Simulation summary

[r2SCAN+U] Ba2NdMoO6 (C2/m): me* along b = 0.70 m_0, me* along a = 0.71 m_0
[r2SCAN+rVV10] Cd1 Cl6 Mg1 Pb1 (P-31c, #163): electron eff. mass (ab plane) = 1.3 m_0, electron effective mass along [001] = 0.96 m_0
[r2SCAN+rVV10] C12H12N2O5SZn (P-1, #2): effective mass of electrons at an angle of 9° to the crystallographic c axis = 4.9 m_0, effective mass of electrons at an angle of 14° to the normal of the (100) plane = 10 m_0
[r2SCAN+rVV10] Co1 Cs1 Se3 Y1 (Cmcm, #63): electron effective mass along [001] = 1.4 m_0, me* along a = 3.4 m_0
[DFT-r2SCAN] La5 O12 Tc2 (C2/m, #12): me* along a = 10 m_0, me* along b = 11 m_0
[r2SCAN+U] Al19 Cr1 O30 (P1, #1): electron effective mass at 6° from the normal to the ac plane = 8.5 m_0, effective mass mn* for electrons 3° away from the a axis = 29 m_0
[DFT-r2SCAN] As1 Mg2 N1 Zn1 (P4/mmm, #123): electron eff. mass (ab plane) = 0.17 m_0, electron effective mass along [001] = 0.18 m_0
[r2SCAN+rVV10] Cl4 Np2 O3 (P-1, #2): effective mass mn* for electrons 19° away from the a axis = 2.9 m_0, me* (6° from [110]) = 3.7 m_0
[r2SCAN+rVV10] C18H14F2N2Si (P-1, #2): me* (5° from [011]) = 4.9 m_0, me* (7° from [110]) = 7.3 m_0, me* (23° from [1−11]) = 48 m_0
[r2SCAN+rVV10] Ge2 Te6 Tl3 U1 (C2/m, #12): me* along b = 1.4 m_0, effective mass of electrons at an angle of 2° to the normal of the (100) plane = 2.0 m_0, effective mass of electrons at an angle of 2° to the crystallographic c axis = 6.0 m_0
[r2SCAN+U] F6 K1 Mo1 Sr1 (P-31c, #163): electron eff. mass (ab plane) = 0.61 m_0, electron effective mass along [001] = 0.58 m_0
[r2SCAN+U] Mn3 O6 V1 (Cmc2_1, #36): electron effective mass along [001] = 0.93 m_0, me* along a = 15 m_0
[r2SCAN+rVV10] Rb2PoBr6 (I4/m): electron eff. mass (ab plane) = 0.59 m_0, electron effective mass along [001] = 0.52 m_0
[r2SCAN+rVV10] Ag2 Cs1 Na1 Po2 (P-3m1, #164): electron eff. mass (ab plane) = 0.048 m_0, electron effective mass along [001] = 0.14 m_0
[DFT-r2SCAN] ScAm3O6 (R-3): electron eff. mass (ab plane) = 9.9 m_0, electron effective mass along [001] = 6.6 m_0
[r2SCAN+rVV10] C19H16N2O4 (P1): me* along a = 3.0 m_0, me* (2° from [01−1]) = 10 m_0
[r2SCAN+U] TlUCl4 (C2/c): electron effective mass along [001] = 0.11 m_0
[DFT-r2SCAN] Ga1 S9 Sb1 Tb4 (Aea2, #41): me* along b = 1.8 m_0, electron effective mass along [001] = 2.7 m_0, me* along a = 6.8 m_0
[DFT-r2SCAN] Cd3 P3 Pr1 (P6_3/mmc, #194): electron eff. mass (ab plane) = 0.47 m_0, electron effective mass along [001] = 0.85 m_0
[r2SCAN+rVV10] F1 Pt1 S4 (P-1, #2): effective mass of electrons at an angle of 22° to the crystallographic b axis = 0.91 m_0, effective mass mn* for electrons 21° away from the a axis = 0.99 m_0, electron effective mass along a direction 12° from the reciprocal axis c* = 1.9 m_0
[DFT-r2SCAN] Cu2CdSiS4 (I-42m): electron eff. mass (ab plane) = 0.22 m_0, electron effective mass along [001] = 0.26 m_0
[r2SCAN+rVV10] Ag2 Ho1 Te4 Tm1 (Cmm2, #35): electron effective mass along [001] = 0.31 m_0, me* along b = 0.65 m_0, me* along a = 1.3 m_0
[DFT-r2SCAN] Mn1 O1 S1 Sr1 (Pnma, #62): me* along b = 0.49 m_0, electron effective mass along [001] = 0.50 m_0, me* along a = 0.55 m_0
[r2SCAN+U+rVV10] Cl8 Hg1 Mn2 Sn1 (P2/m, #10): me* (10° from [10−1]) = 0.79 m_0, me* (7° from [101]) = 1.7 m_0, me* along b = 2.4 m_0
[r2SCAN+rVV10] C20H12Cd3N14S6 (P-1, #2): me* (20° from [1−10]) = 17 m_0, me* (8° from [101]) = 29 m_0
[r2SCAN+rVV10] Ge2SeI2 (R-3m): electron eff. mass (ab plane) = 0.24 m_0, electron effective mass along [001] = 0.73 m_0
[r2SCAN+rVV10] C4H7N3O2 (P21/c): me* (8° from [10−1]) = 4.4 m_0, me* along b = 6.1 m_0, me* (6° from [101]) = 11 m_0
[r2SCAN+U+rVV10] Cl6 Mn1 Pb1 V1 (P-31c, #163): electron eff. mass (ab plane) = 1.4 m_0, electron effective mass along [001] = 0.93 m_0
[DFT-r2SCAN] Au3 Cl1 La4 O4 (Amm2, #38): me* along a = 0.39 m_0, me* along b = 1.6 m_0, electron effective mass along [001] = 5.6 m_0
[DFT-r2SCAN] As4 Ge1 Zn2 (Pnma, #62): me* along b = 0.21 m_0, me* along a = 0.23 m_0, electron effective mass along [001] = 0.60 m_0
[r2SCAN+rVV10] Cl5 Pu2 (C2/c, #15): effective mass of electrons at an angle of 14° to the normal of the (100) plane = 17 m_0
[DFT-r2SCAN] copper hydrogen phosphate (R-3, #148): electron eff. mass (ab plane) = 36 m_0, electron effective mass along [001] = 5.9 m_0